Calculated properties

r2SCAN meta-GGA gives HgSn2ZnO4 [P4/nmm] a density of states N(E) averaged over approximately E<sub>F</sub> ± 0.4 eV of 0.174 states/eV per atom.
r2SCAN meta-GGA gives AgSe [Fm-3m] (remark: doubtful) a density of states N(E) averaged over approximately E<sub>F</sub> ± 0.4 eV of 0.463 states/eV per atom.
WC gives HfTi<sub>2</sub>MoO<sub>8</sub> [Imm2] a density of states N(E) averaged over approximately E<sub>F</sub> ± 0.4 eV of 0.280 states/eV per atom, a near-E<sub>F</sub> spin polarization of 74.72 % and a max. atomic spin moment m<sub>s</sub> of 1.383 Bohr magnetons.
DFT (PBEsol) predicts that TiV<sub>2</sub>NbO<sub>8</sub> [Pm] has a density of states N(E) averaged over approximately E<sub>F</sub> ± 0.4 eV of 0.321 states/eV per atom, a near-E<sub>F</sub> spin polarization of 46.18 % and a max. atomic spin moment m<sub>s</sub> of 0.923 Bohr magnetons.
DFT (PBEsol) gives TaW<sub>2</sub>N<sub>3</sub> [P-6m2] (+2% uniaxial strain along [0001], other dimensions held) a density of states N(E) averaged over approximately E<sub>F</sub> ± 0.4 eV of 0.394 states/eV per atom, an E<sub>strain</sub> of 9.613 meV atom⁻¹ and a uniaxial stress (+ tensile, − compressive) of 14.82 GPa.
WC gives ScNi<sub>6</sub>AsP<sub>3</sub> [P-6m2] a density of states N(E) averaged over approximately E<sub>F</sub> ± 0.4 eV of 0.539 states/eV per atom.
TPSS predicts that Au2CuSn3 [P63/mmc] has a density of states N(E) averaged over approximately E<sub>F</sub> ± 0.4 eV of 0.343 states/eV per atom.
DFT-LDA gives Nb<sub>3</sub>WO<sub>8</sub> [Cmmm] (+1% biaxial strain in the (010) plane) a density of states N(E) averaged over approximately E<sub>F</sub> ± 0.4 eV of 0.478 states/eV per atom.